Simulation summary

ordered HgS₀.₅Se₀.₅ [P3m1], (0001) plane strained biaxially by -3%, remaining dimensions unchanged / PBE / theoretical band gap E_g 0.00 eV
RhCuAl₄ [P4/mmm], at 2.5 GPa / TPSS / theoretical band gap E_g 0.00 eV
PbSi₃C₃Sn [P3m1] / LAK / electronic density of states near the Fermi level (within about 0.4 eV) 0.174 states/eV per atom
sodium metasilicate [Cmc2₁], +2.4% (010) biaxial strain / PBEsol / electron band mass 0.46 m₀
V₃C₂F [P4̄m2], +2.4% (001) biaxial strain / PET-OMat-S (machine-learned potential) / V/N 11.4 Å3/atom
NaY₂CuS₄ [Cmcm] / r²SCAN / theoretical direct gap E_g,dir 1.239 eV
ordered Mg₀.₅Zn₀.₅O [Cm], at 3 GPa / rigid-ion Morse (force field) / V/N 11.6 Å3/atom
ordered InTe₀.₃₇₅Se₀.₃₇₅S₀.₂₅ [P3m1], uniaxial strain ε = +2.4% along [11̄00] / optB88-vdW / total energy per atom referenced to zero strain 2.690 meV/atom / axial stress under uniaxial loading (tensile positive) 1.086 GPa
ordered ZnS₀.₅Se₀.₅ [P4̄m2], uniaxially strained by +2.4% along [001], zero transverse strain / PBE (remark: without LO-TO splitting) / maximum zone-center phonon frequency (no LO-TO splitting) 262 cm⁻¹
Nb₃Se₄S₂, isolated sheet / PBEsol / electronic density of states near the Fermi level (within about 0.2 eV) 0.604 states/eV per atom
CdSn₂GeO₄ [Cm] / rev-vdW-DF2 / electron band mass 0.58 m₀
silica [Imma], +0.8% (100) biaxial strain / r²SCAN / electron band mass 0.62 m₀; vs experimental value: SiO2 (amorphous): electron mass 0.5 m_e (film, tunnelling effective mass, thermally grown thin oxide, Fowler-Nordheim tunnelling)
t-zirconia / GLLB-SC (remark: doubtful) / reciprocal of the direction-averaged inverse hole effective mass 2.169 m₀
NaLiBa6N2 [P-6m2] / PBEsol / E_form -0.31 eV per atom
bismuth sulfide, isolated sheet, +1% in-plane biaxial strain / SCAN / VBM depth below vacuum 6.17 eV
Pt₂PdGe₂ [Amm2], at 2.5 GPa / PBE / electronic density of states near the Fermi level (within about 0.2 eV) 0.395 states/eV per atom
SbFeO₃ [R3m], uniaxial strain ε = +1.5% along [11̄00] / LAK / magnetic moment per atom 1.00 Bohr magnetons per atom
Ta5NbN6 [Cm], +0.5% biaxial strain in the (010) plane / r²SCAN / lattice constant a 10.48 Å / b lattice parameter 5.810 Å / c lattice constant 5.241 Å / ρ 13.00 g cm⁻³ / mean nearest-neighbor separation 2.089 Å / shortest Ta nearest-neighbour distance 2.047 Å
LiBaB3S6 [Cc], +2% biaxial strain in the (001) plane / PBE / first-shell B bond distance (max.) 1.839 Å / (001) out-of-plane strain -2.261 %
Na2TaNbO6 [R3] / HSE06@PBE / theoretical direct gap E_g,dir 4.508 eV
PbGeCS [P3m1], -0.5% (0001) biaxial strain / PBE+D3 (remark: doubtful) / electronic density of states near the Fermi level (within about 0.2 eV) 0.057 states/eV per atom
D03 triiron silicide, at the lattice parameters of Fe₃Al / PBEsol / magnetic moment per atom 1.29 Bohr magnetons per atom; vs experimental value: unstrained Fe3Si (D0_3, Fm-3m): saturation moment per atom 1.27 μB (6.5 K, bulk, prepared at 800 C)
antiperovskite Sc3BIn [Pm-3m] / PET-OMat-S (machine-learned potential) / K_0 76 GPa
IrCo2PdSi8 [P4/mmm] / MACE-MPA-0 (machine-learned potential) (remark: without LO-TO splitting) / maximum zone-center phonon frequency (no LO-TO splitting) 348 cm⁻¹